Simulation summary

Within binary-encounter-Bethe (BEB) theory on Hartree-Fock orbitals with an ωB97M-V threshold, gaseous In(NHMe)3 (name: tris(methylamido)indium) (remark: this method missed its lab check) is found to have a peak total electron-impact ionization cross section of 20.1 Å².
gaseous PMe2(OiPr) (name: isopropoxydimethylphosphine) was studied in binary-encounter-Bethe (BEB) theory on Hartree-Fock orbitals with an ωB97M-V threshold (remark: this method missed its lab check), where its peak total electron-impact ionization cross section equals 18.4 Å².
gaseous InCl3(CO) (name: carbonyltrichloroindium) was studied in binary-encounter-Bethe (BEB) theory on G0W0 levels//ωB97X-D3(BJ) (remark: this method missed its lab check), where its peak total electron-impact ionization cross section equals 16.5 Å².
gaseous Zn(CF3) (name: (trifluoromethyl)zinc) was studied in binary-encounter-Bethe (BEB) theory on G0W0 levels//ωB97X-D3(BJ) (remark: this method missed its lab check), where its peak total electron-impact ionization cross section equals 8.47 Å².
gaseous TeEtF (name: ethylfluorotellurium) was studied in binary-encounter-Bethe (BEB) theory on Hartree-Fock orbitals with an ωB97M-V threshold (remark: this method missed its lab check), where its peak total electron-impact ionization cross section equals 10.9 Å².
Within binary-encounter-Bethe (BEB) theory on Hartree-Fock orbitals with an ωB97M-V threshold, gaseous AlH(nPr) (name: hydrido(propyl)aluminium) (remark: this method missed its lab check) is found to have a peak total electron-impact ionization cross section of 12.2 Å².
gaseous SnF4(CO) (name: carbonyltetrafluorotin) was studied in binary-encounter-Bethe (BEB) theory on Hartree-Fock orbitals with an ωB97M-V threshold (remark: this method missed its lab check), where its peak total electron-impact ionization cross section equals 8.66 Å².
Within binary-encounter-Bethe (BEB) theory on G0W0 levels//ωB97X-D3(BJ), gaseous AsOCl (name: chlorooxoarsenic) (remark: this method missed its lab check) is found to have a peak total electron-impact ionization cross section of 8.37 Å².
Within binary-encounter-Bethe (BEB) theory on Hartree-Fock orbitals with an ωB97M-V threshold, gaseous In(NH3) (name: ammineindium) (remark: this method missed its lab check) is found to have a peak total electron-impact ionization cross section of 8.97 Å².
gaseous GaMe2(nBu) (name: butyldimethylgallium) was studied in binary-encounter-Bethe (BEB) theory on Hartree-Fock orbitals with an ωB97M-V threshold (remark: this method missed its lab check), where its peak total electron-impact ionization cross section equals 19.7 Å².
gaseous SnFI2 (name: fluorodiiodotin) was studied in binary-encounter-Bethe (BEB) theory on Hartree-Fock orbitals with an ωB97M-V threshold (remark: this method missed its lab check), where its peak total electron-impact ionization cross section equals 14.1 Å².
gaseous SbH2(tBu) (name: (tert-butyl)dihydridoantimony) was studied in binary-encounter-Bethe (BEB) theory on G0W0 levels//ωB97X-D3(BJ) (remark: this method missed its lab check), where its peak total electron-impact ionization cross section equals 17.6 Å².
Within binary-encounter-Bethe (BEB) theory on G0W0 levels//ωB97X-D3(BJ), gaseous IrMe(CO)4 (name: tetracarbonyl(methyl)iridium) (remark: not checked against measurements) is found to have a peak total electron-impact ionization cross section of 21.3 Å² and an electron energy at the peak of the ionization cross section of 84 eV.
gaseous IrCl3 (name: iridium trichloride) was studied in binary-encounter-Bethe (BEB) theory on G0W0 levels//ωB97X-D3(BJ) (remark: not checked against measurements), where its peak total electron-impact ionization cross section equals 16.2 Å² and its electron energy at the peak of the ionization cross section equals 70 eV.
gaseous SnMe3(OiPr) (name: isopropoxotrimethyltin) was studied in binary-encounter-Bethe (BEB) theory on G0W0 levels//ωB97X-D3(BJ) (remark: this method missed its lab check), where its peak total electron-impact ionization cross section equals 24.6 Å².
Within binary-encounter-Bethe (BEB) theory on G0W0 levels//ωB97X-D3(BJ), gaseous GeCl3(dmp) (name: trichloro(3-dimethylaminopropyl)germane) (remark: this method missed its lab check) is found to have a peak total electron-impact ionization cross section of 30.3 Å².
Within binary-encounter-Bethe (BEB) theory on Hartree-Fock orbitals with an ωB97M-V threshold, gaseous TiCl3(hfac) (name: trichloro(hexafluoroacetylacetonato)titanium) (remark: not checked against measurements) is found to have a peak total electron-impact ionization cross section of 25.3 Å² and an electron energy at the peak of the ionization cross section of 96 eV.
Within binary-encounter-Bethe (BEB) theory on Hartree-Fock orbitals with an ωB97M-V threshold, gaseous SnMeCl2 (name: dichloro(methyl)tin) (remark: this method missed its lab check) is found to have a peak total electron-impact ionization cross section of 12.9 Å².
gaseous MoCp2F2 (name: bis(cyclopentadienyl)difluoromolybdenum) was studied in binary-encounter-Bethe (BEB) theory on G0W0 levels//ωB97X-D3(BJ) (remark: not checked against measurements), where its peak total electron-impact ionization cross section equals 31.9 Å² and its electron energy at the peak of the ionization cross section equals 78 eV.
Within binary-encounter-Bethe (BEB) theory on G0W0 levels//ωB97X-D3(BJ), gaseous CuF(hfac) (name: fluoro(hexafluoroacetylacetonato)copper) (remark: not checked against measurements) is found to have a peak total electron-impact ionization cross section of 21.3 Å² and an electron energy at the peak of the ionization cross section of 116 eV.
Within binary-encounter-Bethe (BEB) theory on G0W0 levels//ωB97X-D3(BJ), gaseous GeMe3(OSiH3) (name: trimethyl(siloxy)germane) (remark: this method missed its lab check) is found to have a peak total electron-impact ionization cross section of 18.8 Å².
Within binary-encounter-Bethe (BEB) theory on G0W0 levels//ωB97X-D3(BJ), gaseous SbHF (name: fluorohydridoantimony) (remark: this method missed its lab check) is found to have a peak total electron-impact ionization cross section of 5.94 Å².
gaseous AlMe2(CH2Ph) (name: (benzyl)dimethylaluminium) was studied in binary-encounter-Bethe (BEB) theory on Hartree-Fock orbitals with an ωB97M-V threshold (remark: this method missed its lab check), where its peak total electron-impact ionization cross section equals 24.1 Å².
Within binary-encounter-Bethe (BEB) theory on G0W0 levels//ωB97X-D3(BJ), gaseous Y(OH)2 (name: dihydroxoyttrium) (remark: not checked against measurements) is found to have a peak total electron-impact ionization cross section of 9.75 Å² and an electron energy at the peak of the ionization cross section of 71 eV.